Computed values

- Pb₅Si₃ (Cm), cell parameters taken from Sn₅Si₃: HSE (remark: without LO-TO splitting) highest-frequency Γ mode without LO–TO splitting 353 cm^-1
- HfZrS₃Te (P3m1), biaxially strained by +1.5% in the (0001) plane, cell otherwise fixed: r2SCAN+D3(BJ) (remark: without LO-TO splitting) highest-frequency Γ mode without LO–TO splitting 321 cm^-1
- HgSnCl₆ (R-3): GGA-PBEsol (remark: without LO-TO splitting) highest-frequency Γ mode without LO–TO splitting 296 cm^-1
- MgCd₃Hg₂S₆ (P3m1), +1.6% strain applied along the [11-20] axis: r²SCAN (remark: without LO-TO splitting) highest-frequency Γ mode without LO–TO splitting 363 cm^-1